First-principles data

MoF4/Mo5Si3(110) (Si-terminated) was studied in optB88-vdW//rev-vdW-DF2 (remark: the same calculation in rev-vdW-DF2 missed its lab check on binding energies), where its harmonic free energy of adsorption at 10 Pa (200 °C) equals -1.12 eV, its harmonic free energy of adsorption at 10 Pa (300 °C) equals -0.81 eV and its harmonic free energy of adsorption at 10 Pa (400 °C) equals -0.51 eV.
Ta on C's site in 3C-SiC (space group F-43m) (charge +3, Ta relaxed off the site, like an interstitial beside a vacancy) was studied in r²SCAN, where its on-site force constant of Ta (softest direction) equals 26.8 eV/Å², its on-site force constant of Ta (intermediate direction) equals 40.3 eV/Å² and its on-site force constant of Ta (stiffest direction) equals 40.3 eV/Å².
Within r²SCAN, the (C(Si) + V(N)) complex in beta-silicon nitride (space group P63/m) (charge +3, on the N site with 3 Si at 1.73 Å) is found to have a Bader charge of N (one atom 1.8 Å from the defect's centre) of -1.83 e, a Bader charge of N (mean over 2 atoms 1.9 Å from the defect's centre) of -1.81 e, a Bader charge of Si (one atom 2.8 Å from the defect's centre) of 3.07 e, a Bader charge of Si (one atom 2.9 Å from the defect's centre) of 3.07 e, a Bader charge of N (mean over 3 atoms 3.0 Å from the defect's centre) of -2.30 e and a Bader charge of Si (mean over 2 atoms 3.2 Å from the defect's centre, the lower in value of 2 sorts there) of 2.96 e.
Within r2SCAN with semicore states, an O atom (bonded to 1 In and 2 Ga at 1.84 to 2.08 Å) in amorphous oxide of In and Ga in the atomic ratio 1:1 (defect-free, quenched sample 4) (remark: such values missed their lab check; a learned potential made the glass) is found to have a quadrupole coupling C_Q of ¹⁷O of 5.55 MHz.
The reaction O-H* + Mo(MeCp)(CO)2(NO) → O-Mo(CO)2(NO)* + MeCpH (Mo(MeCp)(CO)2(NO) = dicarbonyl(methylcyclopentadienyl)(nitrosyl)molybdenum) on a-Al2O3 with an OH site density of 7.2 sites/nm² (1.11 nm² cell) was studied in r2SCAN+rVV10 (remark: not checked against measurements; one patch of a glass that a learned potential made; the slab has a lower form), where its reaction energy (from the separated reactants to the adsorbed products) equals -0.07 eV, its reaction energy (from the separated reactants to the separated products) equals 0.77 eV, its reaction energy (from the separated reactants to the separated products, with the surface annealed) equals 0.52 eV and its desorption energy of the gaseous product equals 0.84 eV.
Within transition-state theory on optB88-vdW//r2SCAN+rVV10, a full inhibitor layer of diethyl disulfide (bound by Et2S2 → Et2S2*) on a-HfO2 with an OH site density of 6.7 sites/nm² (1.19 nm² cell, 0.8 molecules per nm²) (remark: r2SCAN+rVV10 missed its lab check on layers' densities and losses; one more molecule would fit; one patch of a glass that a learned potential made; this layer may not form) is found to have a log10 of the rate constant of molecular desorption in s⁻¹ (150 °C) of 2.4, a log10 of the rate constant of molecular desorption in s⁻¹ (250 °C) of 5.3, a log10 of the rate constant of molecular desorption in s⁻¹ (350 °C) of 7.2 and a log10 of the rate constant of molecular desorption in s⁻¹ (450 °C) of 8.5.
Within harmonic transition-state theory on RPBE//rev-vdW-DF2, the elementary step *Al(acac)Cl → *Al(acac) + *Cl on the Al/Co termination of CoAl(110) (acac: acetylacetonate) is found to have a log10 of the backward rate constant in s⁻¹ (300 °C, per site at unit coverages) of 5.1.
tetragonal CaRu2As2 (space group I4/mmm) (r2SCAN structure) was studied in HSE06 + Boltzmann transport with a constant mean free path (remark: the same calculation in r2SCAN missed its lab check), where its ordinary weak-field Hall coefficient at 295 K (negative if electron-like) (field along a) equals 2.75 ×10⁻¹⁰ m³/C, its ordinary weak-field Hall coefficient at 295 K (negative if electron-like) (field along c) equals -4.57 ×10⁻¹⁰ m³/C and its ordinary weak-field Hall coefficient at 295 K (negative if electron-like) (averaged over directions) equals 0.312 ×10⁻¹⁰ m³/C.
layered hexagonal (held flat) AlN with Zn on 12.5% of the cation sites and Mo on 4.17% of the cation sites (stress-free, one quasi-random Al40Zn6Mo2N48 cell) was studied in r2SCAN+rVV10 (remark: not checked against measurements; a structure has almost no gap, so the k-mesh may be too coarse), where its energy relative to the wurtzite phase equals 188.5 meV per formula unit.
the aqueous species Ni(C9H6NO)(H2O)4⁺ (octahedral, triplet, ligand bound by 1 phenolic O and 1 ring N; ligand, in any protonation state: 8-hydroxyquinolinate) was studied in B3LYP-D4/C-PCM with no outer waters, where its bond length from Ni to the ligand's phenolic O equals 2.018 Å, its bond length from Ni to the ligand's ring N equals 2.048 Å, its shortest bond length from Ni to water equals 2.118 Å and its longest bond length from Ni to water equals 2.130 Å.
gaseous MoClBr2⁻ (quintet, anion of: dibromochloromolybdenum) was studied in ωB97X-D3(BJ), where its harmonic wavenumber (mode 1 of 6 in ascending order) equals 17 cm-1, its harmonic wavenumber (mode 2 of 6 in ascending order) equals 66 cm-1, its harmonic wavenumber (mode 3 of 6 in ascending order) equals 77 cm-1, its harmonic wavenumber (mode 4 of 6 in ascending order) equals 214 cm-1, its harmonic wavenumber (mode 5 of 6 in ascending order) equals 265 cm-1 and its harmonic wavenumber (mode 6 of 6 in ascending order) equals 324 cm-1.
Within B3LYP-D4/C-PCM, the second transition state in the aqueous cleavage of the Si-Si bond of SiHF2-SiH3 (a cluster model of silicon) by HF (3 further explicit waters, etchant at 1 mol/L, associative path; at this point: Si-Si breaks and H transfer) is found to have a Si-Si distance (bond to the leaving group) of 3.064 Å and a magnitude of the imaginary frequency of 143 cm-1.
Within r2SCAN+rVV10//PBE0-D3(BJ), the gas-phase reaction OCHCHCO → CHCHO + CO (remark: not checked against measurements; a species has a lower, rearranged form) is found to have a reaction enthalpy at 298 K of 335.8 kJ/mol.
[Zn(NH3)4]²⁺(aq) + NH3(aq) ⇌ [Zn(NH3)5]²⁺(aq) was studied in ωB97M-V/SMD//B3LYP-D4 with 12 explicit outer waters plus a DLPNO-CCSD(T) correction found without them (remark: the same calculation in ωB97M-V/SMD missed its lab check; the method's mean absolute error on like measurements is 2.3 log units), where its log10 of the binding constant at 25 °C equals -0.4.
A C atom (bonded to 3 H and C, and to Ru of the surface) of intact adsorbed acetylacetone (enol) on bare RuAl(110) surface (coverage 1.00 per nm²) was studied in RPBE ΔSCF on r2SCAN+rVV10 geometries (remark: not checked against measurements), where its core-level C 1s binding-energy shift (relative to C bonded to 3 H and C in gaseous Hacac, 1.50 Å from its heavy neighbour, after adding the adsorbate-free surface's work function) equals -1.21 eV.
An O atom (bonded to 1 H at 0.99 Å, 1 Ga at 2.08 Å, 1 In at 2.27 Å and 1 Hf at 2.33 Å; bonded to the added H; 2.0 Å into the amorphous In3GaZn2O8 from the interface) at N on O's site with added H (charge +3; spin moment 1 μB; 1.8 Å into the amorphous In3GaZn2O8 from the interface) in a stack of a-HfO2/a-In3GaZn2O8 stack was studied in PBEsol ΔSCF on HSE06 geometries (remark: atoms' shifts narrowly missed their lab check; one small model of the interface; the mean of any spin-split line; includes a wider rearrangement of the stack; atoms move off their sites; a lower structure may be missing), where its core-level O 1s binding-energy shift (relative to the mean line inside the amorphous In3GaZn2O8 without the defect) equals 1.83 eV.
Within r2SCAN + a Boltzmann size-effect model, orthorhombic Nb2B3 (space group Cmcm) ((111) top surface, current along [10-1], single crystal with fully diffuse surfaces) (remark: not checked against measurements; its bulk resistivity comes from a calculation that missed its lab check) is found to have a square-wire resistivity at 295 K (5 nm wide) of 24.9 μΩ cm, a square-wire resistivity at 295 K (10 nm wide) of 17.6 μΩ cm and a square-wire resistivity at 295 K (20 nm wide) of 13.9 μΩ cm.
Within RPBE ΔSCF on r2SCAN+rVV10 geometries, a surface Si atom (bonded to 4 Ti and Si, and to Hf of the adsorbate; level with the adsorbate-free surface's top heavy atom; one of 2 alike) beside intact adsorbed Hf(NMe2)4 on pristine (001) facet of C54-type TiSi2 (coverage 0.64 per nm²) (remark: its lab check passed, but had no case like this; the thin slab distorts; the surface is metastable, as it has a lower form) is found to have a core-level Si 2p3/2 binding energy (from the Fermi level, calibrated to one measured line) of 99.08 eV and a core-level Si 2p3/2 binding-energy shift (relative to the substrate's own line) of 0.00 eV.
an adlayer of atomic O on Sc/Si-terminated ScSi(010) (axes c < a < b) (1.16 nm² cell) was studied in rev-vdW-DF2 (remark: not checked against measurements; the surface itself rearranges; the program warned about an electronic state; may be far too high, as forms that rebuild the surface were set aside), where its mean formation energy per adsorbate (15.5 per nm², against O2(g)) equals -4.24 eV.
An O atom (bonded to 1 Ga and 2 Zn; to 1 Ga and 3 Zn without the defect; 2.60 Å from the defect) at an O vacancy (charge +2; the missing O was bonded to 1 In, 1 Ga and 2 Zn; nearest metals Zn at 2.0 Å, Zn at 2.3 Å, In at 2.6 Å, Ga at 2.6 Å and In at 3.3 Å) in amorphous In-Ga-Zn oxide (In:Ga:Zn = 3:1:2) was studied in r²SCAN (remark: not checked against measurements; a learned potential made the glass; without the cell's charged background, about 0.2 eV higher per unit of positive charge; with the core hole its sign may differ), where its initial-state O 1s binding-energy shift (relative to its element's mean in the defect-free film) equals 0.64 eV and its initial-state O 1s binding-energy shift (relative to the same atom without the defect) equals 0.35 eV.
Within LDA on r2SCAN+rVV10 geometries, a proton forming a bond with one N atom in the 180° (10-10) domain wall of wurtzite-structured GaN (the zigzag inversion boundary IDB*, charge +1, one defect per 99 Å² of wall, wall moving held flat) (remark: not checked against measurements) is found to have a barrier for the same area of wall without the defect of 3.459 eV.
Within r2SCAN-D4//ωB97X-D3(BJ), the gas-phase dissociative ionization e⁻ + LaCl2Br → LaClBr⁺ + Cl + 2 e⁻ (remark: not checked against measurements) is found to have a thermochemical threshold energy at 0 K of 11.21 eV.
Within GGA-PBEsol, the band of the O-H stretch of hydrogen-bonded OH bonded to Si (one mode per cell) at the reacting site after the step O-H* + O-SiH3* → (O)2SiH2* + H2 (earlier: SiH3(NiPr2) binds at O-H and loses NiPr2 as HNiPr2) on amorphous SiO2 with 4.1 OH per nm² (1.5 nm² cell) (remark: one small patch, and a learned potential made the glass; the product may have lower forms) is found to have a mean length of the stretching bonds of 0.984 Å.
CHCHCHCCHC adsorbed on Rh(111) was studied in RPBE//rev-vdW-DF2 (remark: the same calculation in rev-vdW-DF2 missed its lab check), where its formation energy (against CH4(g) and H2(g)) equals 8.20 eV.
the HCOOH/CoSi2(111) adsorption system, bare substrate with Si-Co-Si trilayer termination (coverage 0.91 per nm², intact) was studied in r2SCAN+rVV10 (remark: at best metastable, as a reacted form is lower in r2SCAN+rVV10), where its deformation energy of the surface equals 0.05 eV, its deformation energy of the adsorbate equals 0.31 eV, its interaction energy of the deformed adsorbate and surface equals -1.23 eV, its nonlocal dispersion term of the adsorption energy equals -0.22 eV, its zero-point energy change on adsorption equals -0.01 eV and its highest harmonic wavenumber of the adsorbate equals 3122 cm-1.
Within RPBE//rev-vdW-DF2, the conversion of adsorbed NH2 and adsorbed oxygen into adsorbed NH and adsorbed OH on Pt(111) is found to have an activation barrier from the separately adsorbed reactants of 0.94 eV.
delta-AuSn (space group P63/mmc) (r2SCAN structure) was studied in r2SCAN + Boltzmann transport with a constant mean free path (remark: this method missed its lab check), where its ordinary weak-field Hall coefficient at 295 K (negative if electron-like) (field along a) equals -1.26 ×10⁻¹⁰ m³/C, its ordinary weak-field Hall coefficient at 295 K (negative if electron-like) (field along c) equals -2.13 ×10⁻¹⁰ m³/C and its ordinary weak-field Hall coefficient at 295 K (negative if electron-like) (averaged over directions) equals -1.55 ×10⁻¹⁰ m³/C.
P(i) migration in cubic Ir (iridium) (space group Fm-3m) (under 1 bar of P2, as if the solution stayed dilute and no compound formed) was studied in r2SCAN+rVV10 + harmonic transition-state theory on rescaled r2SCAN geometries and vibrations (remark: not checked against measurements; the small cell strains the interstitial, raising its energy; the small cell strains the saddle, raising its energy), where its log10 of the permeability in atoms/(m s) (100 °C) equals -45.0, its log10 of the permeability in atoms/(m s) (400 °C) equals -17.1 and its log10 of the permeability in atoms/(m s) (800 °C) equals -4.2.
Within B2GP-PLYP-D3(BJ)//ωB97X-D3(BJ), the gas-phase dissociative electron attachment e⁻ + Sb(OMe) → Sb⁻ + OCH3 (remark: not checked against measurements) is found to have a thermochemical threshold energy at 0 K of 1.55 eV.
the elementary step WOF* + * → WF* + O* on tetragonal WSi2(112) with Si termination was studied in harmonic transition-state theory on r2SCAN+rVV10//rev-vdW-DF2 (remark: the same calculation in rev-vdW-DF2 missed its lab check on barriers), where its log10 of the forward rate constant in s⁻¹ (200 °C) equals -1.7, its log10 of the forward rate constant in s⁻¹ (300 °C) equals 0.9 and its log10 of the forward rate constant in s⁻¹ (400 °C) equals 2.8.
Within r2SCAN+rVV10 on rescaled rev-vdW-DF2 geometries, Cu substituting for one Al atom at a depth of 2.7 Å in Al-terminated γ-TiAl(110) (indices of the four-atom cell) (remark: the same calculation in rev-vdW-DF2 missed its lab check on pure metals; the slab may have a lower magnetic state) is found to have a substitution energy (Cu taken from solid Cu, Al returned to solid Al) of 0.79 eV and a segregation energy (from the like site 5.5 Å deep, negative if this site is favored) of -0.06 eV.
Within PBE0-D3(BJ)//ωB97X-D3(BJ), dissociative electron capture by gaseous SiBrI to give SiI⁻ and atomic bromine (remark: not checked against measurements) is found to have a thermochemical threshold energy at 0 K of 2.04 eV.